## Br6 Ge1 K2 (space group Fm-3m)
DD-r²SCANH with spin-orbit coupling results
DD-r2SCANH minimum direct gap minus fundamental gap: 0.00 eV

## Al1 Li1 O2 (space group I-42d)
DD-r²SCANH results
DD-r2SCANH minimum direct gap minus fundamental gap: 0.18 eV